* V_Ge near the SiO$_{2}$/Si$_{0.5}$Ge$_{0.5}$(001) interface with Si$_{0.5}$Ge$_{0.5}$ coherently strained to Si, Si$_{0.5}$Ge$_{0.5}$ side of interface 2, d = 2.0 Å, NN = 1 Ge + 3 Si: HSE06 (remark: one site in one model; one charge is only metastable; the defect moves or rebonds away from this site; includes a wider rearrangement of the stack; not converged with the cell's size; this method missed its lab check; includes rebonding) vertical level above valence band of Si0.5Ge0.5 (charge +1 to 0) -0.01 eV, mass-weighted displacement ΔQ between the charge states (+1/0) 31.1 amu^½ Å